DFT results

Q: What does DFT (r2SCAN) give for CrGe [P213]?
A: The free-carrier plasma frequency is 2.04 eV, the Fermi velocity vF (rms) is 2.56 ×10⁵ m/s and the product of electrical resistivity ρ and carrier mean free path λ is 36.8 ×10⁻¹⁶ Ω m².

Task: estimate the DFT (r2SCAN) result for Mg7Rh [R-3m].
Answer: free-carrier plasma frequency 5.97 eV, Fermi velocity vF (rms) 8.60 ×10⁵ m/s, product of electrical resistivity ρ and carrier mean free path λ 12.1 ×10⁻¹⁶ Ω m², lowest plasma frequency ωp 5.61 eV, max. plasma freq. 6.15 eV and resistivity × MFP along the best axis 11.6 ×10⁻¹⁶ Ω m²

Q: What does DFT (r2SCAN) give for La4Pd5Au2 [P2/m]?
A: The free-carrier plasma frequency is 2.79 eV, the Fermi velocity vF (rms) is 4.25 ×10⁵ m/s, the product of electrical resistivity ρ and carrier mean free path λ is 28.8 ×10⁻¹⁶ Ω m², the lowest plasma frequency ωp is 2.38 eV, the max. plasma freq. is 3.09 eV and the resistivity × MFP along the best axis is 25.1 ×10⁻¹⁶ Ω m².

Q: What does DFT (r2SCAN) give for Mn2Fe4Ge2C [Fmmm]?
A: The free-carrier plasma frequency is 2.43 eV, the Fermi velocity vF (rms) is 2.60 ×10⁵ m/s, the product of electrical resistivity ρ and carrier mean free path λ is 23.8 ×10⁻¹⁶ Ω m², the lowest plasma frequency ωp is 2.15 eV, the max. plasma freq. is 2.80 eV and the resistivity × MFP along the best axis is 20.0 ×10⁻¹⁶ Ω m².

Task: estimate the DFT (r2SCAN) result for Ni2PdGe2 [Pm].
Answer: free-carrier plasma frequency 4.29 eV, Fermi velocity vF (rms) 4.70 ×10⁵ m/s, product of electrical resistivity ρ and carrier mean free path λ 13.5 ×10⁻¹⁶ Ω m², lowest plasma frequency ωp 3.39 eV, max. plasma freq. 5.07 eV and resistivity × MFP along the best axis 10.6 ×10⁻¹⁶ Ω m²

Task: estimate the DFT (r2SCAN) result for Sc3Ga4 [I4/mmm].
Answer: free-carrier plasma frequency 4.25 eV, Fermi velocity vF (rms) 4.67 ×10⁵ m/s, product of electrical resistivity ρ and carrier mean free path λ 13.7 ×10⁻¹⁶ Ω m², lowest plasma frequency ωp 4.11 eV, max. plasma freq. 4.53 eV and resistivity × MFP along the best axis 13.5 ×10⁻¹⁶ Ω m²

Task: estimate the r2SCAN+rVV10 result for Ni2CoS6 [C2/m].
Answer: free-carrier plasma frequency 2.53 eV, Fermi velocity vF (rms) 3.79 ×10⁵ m/s, product of electrical resistivity ρ and carrier mean free path λ 32.9 ×10⁻¹⁶ Ω m², lowest plasma frequency ωp 1.63 eV, max. plasma freq. 3.03 eV and resistivity × MFP along the best axis 25.3 ×10⁻¹⁶ Ω m²

Q: What does DFT (r2SCAN) give for La2Pt4Zn3Ga [P-4m2]?
A: The free-carrier plasma frequency is 4.17 eV, the Fermi velocity vF (rms) is 5.28 ×10⁵ m/s, the product of electrical resistivity ρ and carrier mean free path λ is 15.4 ×10⁻¹⁶ Ω m², the lowest plasma frequency ωp is 3.39 eV, the max. plasma freq. is 4.51 eV and the resistivity × MFP along the best axis is 12.9 ×10⁻¹⁶ Ω m².

Q: What does DFT (r2SCAN) give for La3Ag2In4 [C2/m]?
A: The free-carrier plasma frequency is 2.22 eV, the Fermi velocity vF (rms) is 3.11 ×10⁵ m/s, the product of electrical resistivity ρ and carrier mean free path λ is 33.5 ×10⁻¹⁶ Ω m², the lowest plasma frequency ωp is 2.09 eV, the max. plasma freq. is 2.43 eV and the resistivity × MFP along the best axis is 26.5 ×10⁻¹⁶ Ω m².

Task: estimate the DFT (r2SCAN) result for Hf2TiNi2Pd2As4 [Pm].
Answer: free-carrier plasma frequency 0.90 eV, Fermi velocity vF (rms) 2.21 ×10⁵ m/s, product of electrical resistivity ρ and carrier mean free path λ 146 ×10⁻¹⁶ Ω m², lowest plasma frequency ωp 0.67 eV, max. plasma freq. 1.07 eV and resistivity × MFP along the best axis 103 ×10⁻¹⁶ Ω m²

Q: What does DFT (r2SCAN) give for HfCu5Zn7 [Imm2]?
A: The free-carrier plasma frequency is 4.56 eV, the Fermi velocity vF (rms) is 5.01 ×10⁵ m/s, the product of electrical resistivity ρ and carrier mean free path λ is 12.8 ×10⁻¹⁶ Ω m², the lowest plasma frequency ωp is 4.35 eV, the max. plasma freq. is 4.95 eV and the resistivity × MFP along the best axis is 11.7 ×10⁻¹⁶ Ω m².

Task: estimate the DFT (r2SCAN) result for YbNiGe2 [Immm].
Answer: free-carrier plasma frequency 2.69 eV, Fermi velocity vF (rms) 2.91 ×10⁵ m/s, product of electrical resistivity ρ and carrier mean free path λ 21.5 ×10⁻¹⁶ Ω m², lowest plasma frequency ωp 1.73 eV, max. plasma freq. 3.71 eV and resistivity × MFP along the best axis 11.8 ×10⁻¹⁶ Ω m²

Task: estimate the DFT (r2SCAN) result for LaMgIn4O8 [R3m].
Answer: free-carrier plasma frequency 2.47 eV, Fermi velocity vF (rms) 5.53 ×10⁵ m/s and product of electrical resistivity ρ and carrier mean free path λ 46.2 ×10⁻¹⁶ Ω m²

Task: estimate the DFT (r2SCAN) result for Sc3NiAl5 [P-62m].
Answer: free-carrier plasma frequency 3.22 eV, Fermi velocity vF (rms) 4.77 ×10⁵ m/s, product of electrical resistivity ρ and carrier mean free path λ 23.3 ×10⁻¹⁶ Ω m², lowest plasma frequency ωp 2.93 eV, max. plasma freq. 3.36 eV and resistivity × MFP along the best axis 22.2 ×10⁻¹⁶ Ω m²

Q: What does DFT (r2SCAN) give for LaY2Ni3In3 [Amm2]?
A: The free-carrier plasma frequency is 3.22 eV, the Fermi velocity vF (rms) is 3.39 ×10⁵ m/s, the product of electrical resistivity ρ and carrier mean free path λ is 18.6 ×10⁻¹⁶ Ω m², the lowest plasma frequency ωp is 2.47 eV, the max. plasma freq. is 4.06 eV and the resistivity × MFP along the best axis is 12.1 ×10⁻¹⁶ Ω m².

Task: estimate the DFT (r2SCAN) result for BaMg2IrGe [P4/mmm].
Answer: free-carrier plasma frequency 2.80 eV, Fermi velocity vF (rms) 4.19 ×10⁵ m/s, product of electrical resistivity ρ and carrier mean free path λ 28.4 ×10⁻¹⁶ Ω m², lowest plasma frequency ωp 2.43 eV, max. plasma freq. 3.42 eV and resistivity × MFP along the best axis 20.4 ×10⁻¹⁶ Ω m²

Q: What does DFT (r2SCAN) give for Ta6ReTc [I4/mmm]?
A: The free-carrier plasma frequency is 6.30 eV, the Fermi velocity vF (rms) is 6.71 ×10⁵ m/s, the product of electrical resistivity ρ and carrier mean free path λ is 8.85 ×10⁻¹⁶ Ω m², the lowest plasma frequency ωp is 5.20 eV, the max. plasma freq. is 6.78 eV and the resistivity × MFP along the best axis is 7.73 ×10⁻¹⁶ Ω m².

Task: estimate the DFT (r2SCAN) result for TiNb6In2 [C2/m].
Answer: free-carrier plasma frequency 2.21 eV, Fermi velocity vF (rms) 2.11 ×10⁵ m/s, product of electrical resistivity ρ and carrier mean free path λ 23.0 ×10⁻¹⁶ Ω m², lowest plasma frequency ωp 1.98 eV, max. plasma freq. 2.51 eV and resistivity × MFP along the best axis 17.9 ×10⁻¹⁶ Ω m²

Q: What does r2SCAN+rVV10 give for Ir3AuBi8 [R-3]?
A: The free-carrier plasma frequency is 2.86 eV, the Fermi velocity vF (rms) is 3.56 ×10⁵ m/s, the product of electrical resistivity ρ and carrier mean free path λ is 24.6 ×10⁻¹⁶ Ω m², the lowest plasma frequency ωp is 2.77 eV, the max. plasma freq. is 3.04 eV and the resistivity × MFP along the best axis is 23.4 ×10⁻¹⁶ Ω m².

Q: What does DFT (r2SCAN) give for LaPd7O12 [Im-3]?
A: The free-carrier plasma frequency is 1.62 eV, the Fermi velocity vF (rms) is 1.72 ×10⁵ m/s, the product of electrical resistivity ρ and carrier mean free path λ is 37.3 ×10⁻¹⁶ Ω m² and the charge-current spin polarization Pj is 93 %.

Task: estimate the DFT (r2SCAN) result for YPd4Ge2 [P42/mnm].
Answer: free-carrier plasma frequency 3.81 eV, Fermi velocity vF (rms) 4.69 ×10⁵ m/s, product of electrical resistivity ρ and carrier mean free path λ 17.2 ×10⁻¹⁶ Ω m², lowest plasma frequency ωp 3.43 eV, max. plasma freq. 4.47 eV and resistivity × MFP along the best axis 13.8 ×10⁻¹⁶ Ω m²

Task: estimate the r2SCAN+rVV10 result for K2CuCrSe4 [Fddd].
Answer: free-carrier plasma frequency 1.20 eV, Fermi velocity vF (rms) 1.83 ×10⁵ m/s, product of electrical resistivity ρ and carrier mean free path λ 68.8 ×10⁻¹⁶ Ω m², lowest plasma frequency ωp 0.27 eV, max. plasma freq. 1.76 eV and resistivity × MFP along the best axis 32.5 ×10⁻¹⁶ Ω m²

Task: estimate the r2SCAN+U+rVV10 result for Rb2Cu3PaCl12 [C2/m].
Answer: free-carrier plasma frequency 0.62 eV, Fermi velocity vF (rms) 2.45 ×10⁵ m/s, product of electrical resistivity ρ and carrier mean free path λ 357 ×10⁻¹⁶ Ω m², lowest plasma frequency ωp 0.04 eV, max. plasma freq. 1.07 eV and resistivity × MFP along the best axis 124 ×10⁻¹⁶ Ω m²

Task: estimate the DFT (r2SCAN) result for Pd8BiSb2 [P-1].
Answer: free-carrier plasma frequency 3.83 eV, Fermi velocity vF (rms) 5.95 ×10⁵ m/s, product of electrical resistivity ρ and carrier mean free path λ 20.9 ×10⁻¹⁶ Ω m², lowest plasma frequency ωp 3.18 eV, max. plasma freq. 4.62 eV and resistivity × MFP along the best axis 14.3 ×10⁻¹⁶ Ω m²

Q: What does DFT (r2SCAN) give for La2Mo2C3 [P21/c]?
A: The free-carrier plasma frequency is 2.00 eV, the Fermi velocity vF (rms) is 2.46 ×10⁵ m/s, the product of electrical resistivity ρ and carrier mean free path λ is 32.2 ×10⁻¹⁶ Ω m², the lowest plasma frequency ωp is 1.70 eV, the max. plasma freq. is 2.44 eV and the resistivity × MFP along the best axis is 23.0 ×10⁻¹⁶ Ω m².

Q: What does DFT (r2SCAN) give for KAu5 [P6/mmm]?
A: The free-carrier plasma frequency is 5.60 eV, the Fermi velocity vF (rms) is 10.7 ×10⁵ m/s, the product of electrical resistivity ρ and carrier mean free path λ is 17.4 ×10⁻¹⁶ Ω m², the lowest plasma frequency ωp is 4.98 eV, the max. plasma freq. is 6.67 eV and the resistivity × MFP along the best axis is 12.7 ×10⁻¹⁶ Ω m².

Task: estimate the DFT (r2SCAN) result for Mg6Au5As [Immm].
Answer: free-carrier plasma frequency 5.86 eV, Fermi velocity vF (rms) 8.60 ×10⁵ m/s, product of electrical resistivity ρ and carrier mean free path λ 13.4 ×10⁻¹⁶ Ω m², lowest plasma frequency ωp 5.40 eV, max. plasma freq. 6.49 eV and resistivity × MFP along the best axis 10.7 ×10⁻¹⁶ Ω m²

Q: What does DFT (r2SCAN) give for ZrNi2Ga2 [P4/nmm]?
A: The free-carrier plasma frequency is 3.98 eV, the Fermi velocity vF (rms) is 3.93 ×10⁵ m/s, the product of electrical resistivity ρ and carrier mean free path λ is 12.8 ×10⁻¹⁶ Ω m², the lowest plasma frequency ωp is 2.36 eV, the max. plasma freq. is 4.58 eV and the resistivity × MFP along the best axis is 9.84 ×10⁻¹⁶ Ω m².

Task: estimate the DFT (r2SCAN) result for SrCu2Sb2 [P4/nmm].
Answer: free-carrier plasma frequency 4.71 eV, Fermi velocity vF (rms) 8.03 ×10⁵ m/s, product of electrical resistivity ρ and carrier mean free path λ 19.4 ×10⁻¹⁶ Ω m², lowest plasma frequency ωp 2.41 eV, max. plasma freq. 5.51 eV and resistivity × MFP along the best axis 14.7 ×10⁻¹⁶ Ω m²

Task: estimate the DFT (r2SCAN) result for Ti11Co4Al9 [Cmmm].
Answer: free-carrier plasma frequency 1.72 eV, Fermi velocity vF (rms) 1.93 ×10⁵ m/s, product of electrical resistivity ρ and carrier mean free path λ 36.5 ×10⁻¹⁶ Ω m², lowest plasma frequency ωp 1.42 eV, max. plasma freq. 2.10 eV and resistivity × MFP along the best axis 28.0 ×10⁻¹⁶ Ω m²

Q: What does DFT (r2SCAN) give for HfOsGe [P-62m]?
A: The free-carrier plasma frequency is 4.16 eV, the Fermi velocity vF (rms) is 5.30 ×10⁵ m/s, the product of electrical resistivity ρ and carrier mean free path λ is 16.2 ×10⁻¹⁶ Ω m², the lowest plasma frequency ωp is 2.32 eV, the max. plasma freq. is 6.41 eV and the resistivity × MFP along the best axis is 7.44 ×10⁻¹⁶ Ω m².

Q: What does DFT (r2SCAN) give for Cu3Ag [P4/nmm]?
A: The free-carrier plasma frequency is 8.33 eV, the Fermi velocity vF (rms) is 11.1 ×10⁵ m/s, the product of electrical resistivity ρ and carrier mean free path λ is 8.08 ×10⁻¹⁶ Ω m², the lowest plasma frequency ωp is 8.26 eV, the max. plasma freq. is 8.46 eV and the resistivity × MFP along the best axis is 7.90 ×10⁻¹⁶ Ω m².